DFT results

Crystal, System, Functional, Remark, Result
amorphous phase of In-Ga-Zn-O with 1:4:1 cation stoichiometry, "O atom (bonded to 1 In and 2 Ga at 1.84 to 2.08 Å) (the higher in coupling of 2 such), defect-free, quenched sample 6", r2SCAN, such values missed their lab check; a learned potential made the glass, quadrupole coupling C_Q of ¹⁷O 6.54 MHz; field-gradient asymmetry η 0.24
bare W(110), "O atom (in C5H7CuO2; bonded to C and Cu, and to W of the surface) of the adsorbed product of the step Cu(acac)2 → Cu(acac)* + acac*, coverage 0.88 per nm²", PBEsol ΔSCF on r2SCAN+rVV10 geometries, not checked against measurements; the product may have lower forms, "core-level O 1s binding-energy shift (relative to O bonded to 2 H in gaseous H2O, after adding the adsorbate-free surface's work function) -3.95 eV"